Computed values

formula	symmetry	case	method	remark	mean electron effective mass [electron masses]	experimental value
MgPbZnS3	Imm2	-	rev-vdW-DF2	-	0.33	-
InGaAlP3	P3m1	-	DFT (PBE)	-	0.12	-
Ga6PAs5	Cm	-2.25% biaxial strain in the (001) plane, other dimensions held	r2SCAN+D3(BJ)	-	0.07	-
Cu2O (cuprous oxide)	Pn-3m	uniaxial [110] strain of +2%, laterally clamped	DFT (PBEsol)	-	0.94	unstrained Cu2O (Pn-3m): electron mass = 1 m_e
Ta3SbO10	Pm	-	DFT (PBEsol)	doubtful	1.25	-
ordered SnGe1.5Si0.5N4	C2	ε_biax = +3.6% in the (001) plane	PBE+D3	-	0.14	-
Ge2NCl	Pmn21	-	DFT-LDA	-	0.23	-
arsenopyrite iron arsenic sulfide	-	-	rSCAN	-	2.85	-
ordered AlP0.25As0.75	Pc	at the lattice parameters of Ga4PAs3	DFT (PBEsol)	doubtful	0.31	-
Ba4PbSn5O15	P4/mmm	-	DFT (PBE)	-	0.17	-
CsRbLi4Cl6	C2/m	ε_biax = -0.5% in the (001) plane	DFT (PBE)	-	0.44	-
Be3HgO4	I-42m	-	DFT (r2SCAN)	-	0.33	-
InBr (indium(I) bromide)	-	sheet	DFT (PBE)	-	0.29	-
HfZr3O8	Pm	-1.2% biaxial strain in the (001) plane	DFT (PBE)	doubtful	1.89	-
K5LiF6	P-3m1	-	DFT (r2SCAN)	-	0.57	-
ordered Hf0.75Zr0.25O2	P-4m2	ε_biax = +2.4% in the (001) plane	DFT-LDA	-	0.80	-
ordered Ba0.5Sr0.5ZrO3	Pmm2	+3% [001] uniaxial strain	DFT (PBEsol)	-	0.60	-
Sn2HfGeSi2N8	Pm	ε_biax = +1.6% in the (001) plane	DFT (PBEsol)	-	0.31	-
NaCl-type silver chloride	-	uniaxial [110] strain of +1.5%, laterally clamped	PBEsol+D3	-	0.25	unstrained AgCl (Fm-3m): electron mass = 0.431 m_e (polaron mass, cyclotron resonance)
ordered SrHf0.5Ti0.5O3	Pmm2	+3% equibiaxial strain in (010), other strain components zero	DFT (PBEsol)	-	0.89	-
palmierite-type strontium orthovanadate	-	+2.4% [0001] uniaxial strain	vdW-DF	-	2.30	-
paraelectric lithium tantalate	-	12 GPa	AM05	-	0.64	-
ordered InGa0.5Al0.5O3	R3	-	DFT (r2SCAN)	-	0.25	-
Cs2AgYCl6	Fm-3m	-	GLLB-SC	doubtful	0.56	-